Calculated properties

Within r2SCAN+SOC, a (110)-oriented tetragonal Pb₂SSe surface (P4/nmm) (12.3 Å thin film) is found to have an electron affinity of 3.50 eV.
Within revTPSS, a neutral W vacancy in B2 WMo (32-atom supercell, W-rich conditions) (remark: doubtful: it includes the strain energy of another functional's geometry) is found to have a defect formation energy of 3.74 eV.
The (11-20) surface of Zr4CuC2N (R-3m) (8.2 Å film) was studied in DFT (LDA), where its work function equals 3.40 eV.
Within DFT (r2SCAN), Hf6Ti6Al3In (Fmm2) is found to have a mean distance from In to its 12 nearest neighbours of 3.009 Å.
A sheet of rhombohedral TiCr₃Te₈ (R-3m) (thickness of 2 layers) was studied in r2SCAN+rVV10 (remark: doubtful), where its work function equals 5.43 eV.
Within r2SCAN+rVV10, a (11-20)-oriented rhombohedral CaYTeSe surface (R3m) (6.3 Å thin film) (remark: doubtful: it includes the strain energy of another functional's geometry) is found to have a surface energy of 0.94 J/m2.
Within hybrid DFT (HSE06), substitutional Sb on the S site (next to 2 Hg and 2 Zn) in monoclinic HgZn₂S₃ (Cm) (substituted fraction x = 1/15) (remark: doubtful) is found to have a calculated widest gap near the Fermi level of 0.694 eV.
Within DFT (PBEsol), the (10-10) surface of TiCu2 (P63/mmc) (4.2 Å film) is found to have a density of states within about 0.2 eV of the Fermi level of 0.940 states/eV per atom, a spin polarisation near the Fermi level of 10.87 % and a largest spin moment on one atom of 0.602 μB.
Within DFT (PBEsol), a (100) film of BaPtAuBi₂ (film thickness ~10 Å, plane indexed on the ordered lattice, P replacing the outermost Bi atoms) is found to have a density of states within about 0.2 eV of the Fermi level of 0.433 states/eV per atom.
A (110) film of Y₂NiIn (film thickness ~7 Å, plane indexed on the ordered lattice, Al replacing the outermost In atoms) was studied in hybrid DFT (HSE06), where its calculated band gap equals 0.00 eV.
Within MACE-MPA-0 (machine-learned potential), substitutional Sn on the Ge site in rhombohedral Y₈GaGe₃Te₄ (R-3m) (substituted fraction x = 1/6) is found to have a substitution energy of 0.58 eV.
a (0001)-oriented hexagonal Ni₃Fe surface (P6₃/mmc) (6.0 Å thin film) was studied in SCAN+rVV10, where its net moment equals 1.33 μB/atom.